Crystal	Symmetry	System	Method	Result	measured
La2AsTe	P4/mmm	-	PET-OMat-S (machine-learned potential)	compression modulus 61 GPa	-
Zr6NiInGa	P-6	-	DFT-PBEsol	near-Fermi-level density of states (DOS, window half-width ≈ 0.4 eV) 1.111 states/eV per atom; Voigt–Reuss–Hill shear modulus 49.77 GPa; isotropic Young's modulus in the Voigt–Reuss–Hill (VRH) scheme 130.2 GPa; maximum zone-centre vibrational frequency of the computational cell 217.3 cm⁻¹; E_mix (ref. Zr6NiIn2 and Zr6NiGa2, both P-62m) -0.707 meV atom⁻¹; Hill-averaged Poisson ratio 0.308	-
Cd4SSeTe2	P-42m	-	GW (G₀W₀@HSE06)	computed electronic band gap 1.54 eV	-
CaTi2Pt3	P4/mmm	-	DFT-PBEsol	formation energy from the elements -0.85 eV atom⁻¹	-
Ba3Ti2SnO9	P-3m1	-	DFT-r2SCAN	V/N 13.2 Å³/atom	-
ZnAl2Se3Te	P1	-	DFT-PBEsol	compression modulus 40 GPa	-
CdAgPO4	I-4	-	AM05	effective mass of electrons 0.41 m₀	-
ScZrV2Bi2	I4mm	-	SCAN+rVV10	near-Fermi-level density of states (DOS, window half-width ≈ 0.2 eV) 0.592 states/eV per atom	-
Cd3ZnS2Te2	P3m1	under an applied pressure of 6 GPa	DFT-r2SCAN	V/N 25.9 Å³/atom	-
Sc3Al	I4/mmm	constrained to the Sc3Ga lattice	DFT-PBEsol	computed electronic band gap 0.00 eV	-
ZrS	P4/nmm	-1.6% biaxial strain in the (110) plane	rSCAN	computed electronic band gap 0.00 eV	unstrained ZrS (NaCl type, Fm-3m): band gap = 0 eV (a metal, no gap)
SrCO3	C2/m	-	DFT-HSE06	computed minimum direct band gap 6.216 eV; total energy with respect to the R3m structure 1.31 meV atom⁻¹	-